| crystal | space group | method | remark | energy relative to the Pmma structure [meV/atom] |
|---|---|---|---|---|
| NbAg | Pm-3m | PBE | doubtful: it includes the strain energy of another functional's geometry | 261.4 |
| wurtzite SiGe | P63mc | PW91 | doubtful: it includes the strain energy of another functional's geometry | 35.17 |
| trigonal CrMnTe2 | #164 | MACE-MPA-0 (machine-learned potential) | doubtful: it relaxed to a cell whose proportions differ from the given one's by over 8% | -2.78 |
| hexagonal AuCd | #187 | PET-MAD-S 1.6 (machine-learned potential) | doubtful: it relaxed to a cell whose proportions differ from the given one's by over 8% | 88.58 |